{"compound": "β-Si3N4(0001) with 6.0 F and 6.0 NH per nm²", "system": "one impact of a neutral 50 eV Ar atom, incident along the normal, aimed at a point 0.1 Å from the highest Si atom, on a line that passes 0.93 Å from F 1.1 Å above the top and 0.10 Å from Si 0.1 Å below the top, slab at 0 K", "method": "r2SCAN molecular dynamics", "remark": "not checked against measurements; one trajectory, not a mean", "kinetic energy of the reflected Ar [eV]": 2.97, "share of its energy that the reflected Ar keeps [%]": 5.9, "exit angle of the reflected Ar (from the normal) [degrees]": 16, "scattering angle of the reflected Ar (from its incident direction) [degrees]": 164}
{"compound": "fluorinated monoclinic HfO2(-111), with 18.3 F per nm², after adding 3.1 HF per nm²", "system": "one impact of a neutral 25 eV Ar atom, incident along the normal, aimed at a point 0.1 Å from the highest Hf atom, on a line that passes 0.82 Å from F 1.7 Å above the top and 0.10 Å from Hf at the top, slab at 0 K", "method": "r2SCAN molecular dynamics", "remark": "not checked against measurements; the total energy wasn't well conserved; one trajectory, not a mean", "kinetic energy of the reflected Ar [eV]": 5.48, "share of its energy that the reflected Ar keeps [%]": 21.9}